First-principles data

When polar orthorhombic (Pca21) ZrO2 with Ce on 12.5% of the cation sites, with the dopants filling adjacent cation planes in turn, normal to the polar phase's b axis (stress-free, Zr28Ce4O64 cell, uniform polarization reversal with oxygen crossing the cation planes, through Pbcm) is calculated with r²SCAN (remark: not checked against measurements), the switching barrier is 142.8 meV per formula unit, the energy of the reversed state relative to the start, with the dopants left in place is -0.2 meV per formula unit and the spontaneous polarization (half the charge switched along c) is 73.4 μC/cm².
We ran r²SCAN+rVV10 on La/Ta co-substituted Pca2₁ HfO$_2$ (La on 12.5% of cation sites, Ta on 12.5% of cation sites) (fully relaxed, one Hf$_{24}$La$_4$Ta$_4$O$_{64}$ SQS, uniform switching through the tetragonal P4_2/nmc structure) (remark: not checked against measurements; the polar phase is strongly distorted; the tetragonal structure is no minimum here, so the path may pass by others) and found that its switching barrier is 34.0 meV per formula unit, its energy of the reversed state relative to the start, with the dopants left in place is -9.8 meV per formula unit and its spontaneous polarization (half the charge switched along c) is 41.0 μC/cm².